crystal; symmetry; system; measured; method; remark; electron affinity [eV]
(11-20) K4NaAt5 surface; R-3m, #166; 10.0-Å-thick slab; -; HSE06; -; 2.21
SnGeO4; Pmmm; (100) surface, 7.6 Å film; -; BEEF-vdW; -; 6.26
TlPO3; P21/c; (001) surface, 12.1 Å film; -; PBEsol; -; 2.66
(11-20) U2SbN2 surface; P-3m1, #164; 3.8-Å-thick slab; -; HSE06; doubtful; 3.49
SiBiTe3; -; sheet; -; v2-sregTM; -; 3.92
Ta2AlO6; P42/mnm; (001) surface, 17.9 Å film; -; r²SCAN; -; 3.99
Cr2O3 (chromium oxide); Immm, #71; (010) slab, 7.7-Å-thick slab; Cr2O3 (R-3c): electron affinity = 3.93 eV; PBEsol; not the ground state; 3.87
(001) scheelite-type ScVO4 surface; -; 5.3-Å-thick slab; -; r²SCAN; -; 4.84
Rb2MoO2S2; C2/c; (001) surface, 4.2 Å film; -; r²SCAN; -; 2.81
Hf5SSe9; Cm, #8; nanosheet, 2 ML; -; r2SCAN+D3(BJ); -; 4.99
YAgS2 (yttrium silver sulfide); P3m1, #156; (11-20) slab, 4.0-Å-thick slab; -; HISS; -; 2.89
(100) Cd2HgSSe2 surface; I-4m2, #119; 8.5-Å-thick slab; -; r²SCAN; -; 4.49
Hf3S2SeTe3; P31m; sheet, 1 layer; -; HSE06+D3(BJ); doubtful: this k-mesh is coarse for a metal; 4.55
(010) NaTmS2O8 surface; P21/m, #11; 10.3-Å-thick slab; -; PBEsol; -; 6.91
YMoN3; Pmc21; (110) surface, 12.1 Å film; -; PBEsol; -; 4.72
SiGe; Pmma; (100) surface, 7.8 Å film, hydrogen-capped; -; HSE06; -; 3.19